First-principles data

Within HSE06 hybrid DFT, the (Mg_In + N_O) complex in bixbyite indium oxide (charge state +2, S = 1, In site with 6 O neighbors at 2.19 Å on average, approximate C1 symmetry) is found to have a combined contribution of all indium atoms to the net spin magnetisation of 0.05 electrons, a combined contribution of all magnesium atoms to the net spin magnetisation of 0.01 electrons, a combined contribution of all nitrogen atoms to the net spin magnetisation of 1.24 electrons and a combined contribution of all oxygen atoms to the net spin magnetisation of 0.70 electrons.